First-principles data

1. LuAgSe2 [I41md]: r2SCAN+rVV10 volume 23.2 Å^3/atom
2. RbI₂Br [Pnma]: r2SCAN+rVV10 net magnetic moment μ 0.00 Bohr magnetons per atom
3. PbTe [P6₃/mmc], temperature: 600, bands: hse06, doping: 20: r2SCAN's bands fitted to HSE06's (with spin-orbit coupling) band gap (+) or band overlap (−) of the band structure used, in HSE06 with SOC -0.06 eV
4. TlSbF₆ [R-3m]: r2SCAN+rVV10 theoretical density 5.70 g/cc, energy relative to the most stable decomposition products 10 meV per atom, E_coh 3.80 eV/atom
5. L10 PdZn [P4/mmm]: r2SCAN r2SCAN plasma frequency 7.43 eV, 300 K resistivity of 8-nm-wide square nanowires calculated with the r²SCAN functional 12.1 μΩ cm, Ziman resistivity ρ_e-ph at T = 77 K (r²SCAN) 0.71 μΩ cm, r2SCAN phonon-limited TCR at 300 K 0.35 % per K, Drude scattering time τ at 300 K 22.8 fs, resistivity ratio of the least conductive to the most conductive direction at the r2SCAN level 1.85
6. Pd₃S₈ [R-3]: r2SCAN formation energy per atom -0.23 eV/atom
7. K2UTiO6 [Fm-3m]: r2SCAN formation energy per atom -3.00 eV/atom
8. LaNiC₂ [Amm2]: PBEsol resistivity of a square wire of width 8 nm at 300 K 74.9 μΩ cm
9. Ac₂MgGeO₆ [Fm-3m]: HSE06 theoretical energy gap 5.50 eV
10. PbBrF [P4/nmm]: HSE06 with spin-orbit coupling valley splitting Δ_v of the valence band edge at the HSE06 level 0.000 meV
11. Cs₃Au₃Bi₂ [R-3m]: r2SCAN+rVV10 volume 36.8 Å^3/atom
12. BiScS₃ [Pnma]: HSE06 theoretical direct gap E_g^dir 2.68 eV
13. SnWO₄ [I4₁/a]: r2SCAN theoretical density 7.05 g/cc, energy relative to the most stable decomposition products 79 meV per atom, E_coh 5.71 eV/atom
14. ScCoAl₄Si [P4/mmm]: phonons alone in PBEsol, at 300 K electron mean free path λ (300 K) 12.9 nm
15. SbTeI [Pnma]: an independent-particle absorption spectrum (r2SCAN+rVV10, shifted to HSE06's gap) 589 nm birefringence 1.348, real part of the complex refractive index at 589 nm 4.73, theoretical absorption onset relative to the band gap 0.26 eV
16. LiScO₂ [I4₁/amd]: r2SCAN volume 10.2 Å^3/atom
17. Ba₃NbAs₃Se [Pnma]: HSE06 theoretical energy gap 1.47 eV
18. CaInSn₂ [P4/mmm]: PBE theoretical density 6.02 g/cc, energy relative to the most stable decomposition products -1 meV per atom, E_coh 3.01 eV/atom, total DOS at the Fermi energy 0.52 per eV per atom
19. BaCd₃Te₄ [P3₁21]: r2SCAN+rVV10 formation energy per atom -0.74 eV/atom
20. HgPbP₁₄ [Pnma], temperature: 300: r2SCAN r2SCAN BTE 4ph share of heat-carrying phonon scattering at T = 300 K 8 %, thermal-conductivity-weighted median phonon mean free path at 300 K from r2SCAN BTE calculations 15.8 nm
21. Na₂AuP [Cmcm]: r2SCAN net magnetic moment μ 0.00 Bohr magnetons per atom
22. Cs2Cu2SnTe4 [C222]: r2SCAN+rVV10 volume 33.3 Å^3/atom
23. ZrNiPt₂ [P4/mmm]: r2SCAN electrical resistivity at 300 K 12.9 μΩ cm
24. ordered Cs₀.₅K₀.₅ScO₂ [Pm]: r2SCAN clamped-ion dielectric permittivity ε(∞) 3.90, lowest optical phonon frequency at Γ 77 cm⁻¹, highest phonon frequency at Γ with the non-analytical term correction 606 cm⁻¹, average frequency of the IR-active modes 214 cm⁻¹, ionic contribution to the static dielectric constant 15.1